1. nickel gold silicide (NiAuSi4) (space group P4/mmm), at p = 6 GPa: DFT (PBE) unit-cell parameter a 3.846 Å, lattice parameter c 6.180 Å, mass per unit volume 6.684 g cm⁻³, average nearest-neighbor distance ⟨d_NN⟩ 2.393 Å
2. lithium palladium iodide (Li2PdI6) (space group I4/mmm): DFT (PBE) unit-cell parameter a 8.641 Å, lattice parameter c 8.803 Å, mass per unit volume 4.455 g cm⁻³, average nearest-neighbor distance ⟨d_NN⟩ 2.972 Å, minimum distance from I to its nearest neighbors 2.671 Å
3. SnZnGe2N4 (space group Cm): DFT (PBEsol) unit-cell parameter a 8.967 Å, lattice parameter b 5.595 Å, lattice parameter c 5.123 Å, mass per unit volume 6.000 g cm⁻³, average nearest-neighbor distance ⟨d_NN⟩ 1.899 Å, conventional unit-cell parameter β 123.9 deg
4. V2Se8I (space group I422): DFT (PBE) unit-cell parameter a 9.770 Å, lattice parameter c 12.54 Å, mass per unit volume 4.775 g cm⁻³, average nearest-neighbor distance ⟨d_NN⟩ 2.485 Å, minimum distance from Se to its nearest neighbors 2.364 Å, maximum first-shell Se–neighbour separation r_max 2.634 Å